Calculated properties

formula	symmetry	theory	remark	formation energy [eV atom⁻¹]
ScAgO2	P3m1	MACE-MPA-0 (machine-learned potential)	-	-2.3
SnGe2SeTe2	Immm	LDA	doubtful: it includes the strain energy of another functional's geometry	-0.2
SrIn2O4	I4/mmm	SCAN	doubtful: it includes the strain energy of another functional's geometry	-2.1
HfSnS2Se2	C2/m	LDA	-	-0.9
Sc2Zr2O7	Fd-3m, cubic	SevenNet-l3i5 (machine-learned potential)	-	-3.2
In3PAs2	Immm, orthorhombic	rVV10	-	0.0
Sr4AuCd3	Pmm2, orthorhombic	r2SCAN+rVV10	-	-0.4
IrNi2Cu2	Imm2, orthorhombic	vdW-DF2	doubtful: it includes the strain energy of another functional's geometry	0.2
Sn4SiS4Se6	P3m1	r2SCAN+D3(BJ)	-	-0.4
BaBiCuTe2Se	Cmc21	PBEsol	-	-0.7
CaZrWO6	P312	BEEF-vdW	-	-2.9
CuGeOS	P4/nmm	r2SCAN+rVV10	-	-0.6